Calculations on anorpiment (As2S3) [P-1] with r2SCAN+rVV10 yield a ρ_calc of 3.31 g/cm3, an energy relative to competing phases of 6 meV atom⁻¹ and a cohesive energy of the solid of 3.24 eV atom⁻¹. In experiments on As2S3 (orpiment, P21/c), the density is 3.48 g/cm³. In experiments on As2S3 (phase not stated), the cohesive energy is 3.32 eV per atom (heats of formation). Calculations on TeSeO4 [P2_1] with r2SCAN+rVV10 yield a magnetic moment per atom of 0.00 μ_B/atom. Calculations on hexagonal RhB with r2SCAN+rVV10 yield a magnetic moment per atom of 0.00 μ_B/atom. Calculations on hexagonal Li2O2 [P63/mmc] with r2SCAN, averaged at 300 K yield a ⟨mh*⟩ of 3.78 m_0.